Within PBEsol, the band of the bend of OH bonded to Hf and Si (one mode per cell) at the reacting site after the step Hf-O-H* + Ti(OMe)4 → Hf-O-Ti(OMe)3* + MeOH (earlier: HfCl4 binds at O-H and loses Cl as HCl, then H2O replaces the grafted group's Cl with OH, releasing HCl (three times)) on hydroxylated α-cristobalite SiO₂(101) (single silanols, 4.9 OH/nm²) (1.6 nm² supercell) (remark: not checked against measurements; the product may have lower forms) is found to have an integrated IR absorption intensity per cell, polarised along the surface normal of 20 km/mol.